DFT results

LaYAl2O6 (P4/mmm), at 2.5 GPa / MACE-MPA-0 (machine-learned potential) / V/N: 10.6 Å^3/atom
SbTe (No. 164) / PET-OMAD-S (machine-learned potential) / V/N: 31.0 Å^3/atom
AgCl5Li4 (No. 166), under uniaxial strain of +2% in the [11-20] direction / PET-OMAD-S (machine-learned potential) / V/N: 17.3 Å^3/atom
Co2NiPtSi8 (No. 160) / GGA-PBE / V/N: 13.8 Å^3/atom